Computed values

According to DFT (PBEsol), Cd4LaY (F-43m) (lattice parameters set to Mg4LaY values) has an electron-phonon mass enhancement parameter λ of 0.729 and an electron mean free path at room temperature of 2.849 nm.
According to r2SCAN meta-GGA, ScGe (Pnma) has an electron-phonon mass enhancement parameter λ of 0.243 and an electron mean free path at room temperature of 8.787 nm.
At the DFT (PBEsol) level, ScTi2B4 (Immm) shows an electron-phonon mass enhancement parameter λ of 0.285 and an electron mean free path at room temperature of 7.828 nm.
According to DFT (PBEsol), AgAl4 (C2/m) (lattice parameters set to AgZn4 values) has an electron-phonon mass enhancement parameter λ of 0.319 and an electron mean free path at room temperature of 18.86 nm.
At the DFT (PBEsol) level, HfTaZrSi6 (P2) (lattice parameters set to HfTaVSi6 values) shows an electron-phonon mass enhancement parameter λ of 0.240 and an electron mean free path at room temperature of 17.29 nm.
According to DFT (PBEsol), V6RhCo (Pm-3) has an electron-phonon mass enhancement parameter λ of 0.337 and an electron mean free path at room temperature of 4.382 nm.
At the r2SCAN meta-GGA level, MgY2Ag (Fm-3m) shows an electron-phonon mass enhancement parameter λ of 0.573 and an electron mean free path at room temperature of 3.146 nm.
At the r2SCAN meta-GGA level, HfZr2NbN4 (Pmm2) shows an electron-phonon mass enhancement parameter λ of 0.605 and an electron mean free path at room temperature of 4.323 nm.
At the r2SCAN meta-GGA level, Zr3Ga (Pm-3m) (on the lattice of Zr3Sn) (remark: doubtful: two programs disagree under PBEsol) shows an electron-phonon mass enhancement parameter λ of 0.524.
According to DFT (PBEsol), VW3CN3 (Amm2) (lattice parameters set to NbW3CN3 values) has an electron-phonon mass enhancement parameter λ of 0.549 and an electron mean free path at room temperature of 4.924 nm.
According to DFT (PBEsol), ZrRh (Pnma) (lattice parameters set to ZrAl values) has an electron-phonon mass enhancement parameter λ of 0.507 and an electron mean free path at room temperature of 3.864 nm.
According to r2SCAN meta-GGA, MgNiZn (Imma) has an electron-phonon mass enhancement parameter λ of 0.213 and an electron mean free path at room temperature of 15.55 nm.
According to r2SCAN meta-GGA, TaW3Mo4 (Pmm2) has an electron-phonon mass enhancement parameter λ of 0.277 and an electron mean free path at room temperature of 8.721 nm.
At the r2SCAN meta-GGA level, La2Rh (Pnnm) shows an electron-phonon mass enhancement parameter λ of 0.885 and an electron mean free path at room temperature of 2.581 nm.
At the r2SCAN meta-GGA level, HfTaTi2N4 (Pmm2) shows an electron-phonon mass enhancement parameter λ of 0.576 and an electron mean free path at room temperature of 4.303 nm.
At the r2SCAN meta-GGA level, V2H (C222) (lattice parameters set to Ta2H values) shows an electron-phonon mass enhancement parameter λ of 0.987 and an electron mean free path at room temperature of 1.692 nm.
According to r2SCAN meta-GGA, Mo2RhIr (Pmmm) has an electron-phonon mass enhancement parameter λ of 0.383 and an electron mean free path at room temperature of 12.19 nm.
At the r2SCAN meta-GGA level, C15b MgLaNi4 shows an electron-phonon mass enhancement parameter λ of 0.196 and an electron mean free path at room temperature of 6.405 nm.
According to r2SCAN meta-GGA, W2TaMo3 (Cmm2) (lattice parameters set to Ti2TaMo3 values) has an electron-phonon mass enhancement parameter λ of 0.282 and an electron mean free path at room temperature of 16.81 nm.
At the r2SCAN meta-GGA level, AgCuAl2 (Pmm2) shows an electron-phonon mass enhancement parameter λ of 0.218 and an electron mean free path at room temperature of 24.16 nm.
At the r2SCAN meta-GGA level, Ti6PdSb (Pm-3) (remark: doubtful) shows an electron-phonon mass enhancement parameter λ of 0.393 and an electron mean free path at room temperature of 3.038 nm.
According to r2SCAN meta-GGA, Ti2MoGa2 (C2/m) has an electron-phonon mass enhancement parameter λ of 0.545 and an electron mean free path at room temperature of 3.646 nm.
At the r2SCAN meta-GGA level, HfNb2Mo3 (Amm2) (lattice parameters set to TiNb2Mo3 values) shows an electron-phonon mass enhancement parameter λ of 0.577 and an electron mean free path at room temperature of 6.290 nm.
According to r2SCAN meta-GGA, WMo2 (Cmme) (lattice parameters set to NbMo2 values) has an electron-phonon mass enhancement parameter λ of 0.386 and an electron mean free path at room temperature of 12.17 nm.